Calculations on CoFe5Pd4 in #65 with EAM (force field) yield a volume of 13.0 Å^3/atom. With r2SCAN+D3(BJ)-ATM, we obtain for P3SSc4 in #65 (-1.6% biaxial strain in the (100) plane) a theoretical E_g of 0.00 eV.